{"formula": "wurtzite AlN containing 16.7 at.% lanthanum relative to total cations", "case": "(0001) film, -1% biaxial strain, one Al40La8N48 SQS", "xc": "r²SCAN", "remark": "the same calculation in r2SCAN+rVV10 missed its lab check", "thickness-extensional coupling factor squared, k_t² [%]": 2.4}